First-principles data

crystal	system	theory	TS distance between the Sn and Si atoms that become bonded [Å]	TS distance between the H and Si atoms that become bonded [Å]	d(Sn–H) at the TS (bond cleaved) [Å]	lower limit of the transition-state imaginary frequency [cm^-1]
clean Si(111)-2×2 adatom surface	reaction SnH4(g) → SnH3* + H* (dissociative adsorption; SnH3 goes to the Si adatom and H to the Si rest atom) at an adatom and the nearest rest atom (bare Si and bare Si), 1.54 nm² slab cell	r²SCAN+rVV10	3.31	2.30	1.78	35